Calculated properties

revPBE predicts that MnCo3Pt2Ni2 [C2/m] (remark: doubtful: it includes the strain energy of another functional's geometry) has an energy of mixing from Co2PtNi and Mn2PtNi in the Cmmm structure of -12.70 meV/atom.
r²SCAN predicts that intermetallic MnCoPtNi [Imma, orthorhombic] (remark: doubtful: it includes the strain energy of another functional's geometry) has an energy of mixing from Co2PtNi and Mn2PtNi in the Cmmm structure of 28.90 meV/atom.